First-principles data

| Crystal | Space group | Theory | Formation energy [eV per atom] |
|---|---|---|---|
| lanthanum gadolinium oxide (LaGdO3) | No. 62 | DFT (r2SCAN) | -3.67 |
| Si39BC39As | P1 | DFT (r2SCAN) | -0.26 |
| LiLaGeS3 | Pnma | r²SCAN+rVV10 | -1.51 |
| Be4Y5CaP8ON21 | No. 8 | DFT (r2SCAN) | -1.34 |